## Imma Ca3GeO(110) on P63/mmc BN(0001)
r2SCAN+rVV10 results
work of separation: 0.492 J/m²
shortest distance across: 1.49 Å
interface dipole: 0.442 eV

## CdSe (100) (F-43m) grown on GeO2 (100) (P4_2/mnm), lattice match 2
r2SCAN+rVV10 results
work of separation: 0.399 J/m²
shortest distance across: 2.44 Å
interface dipole: -0.196 eV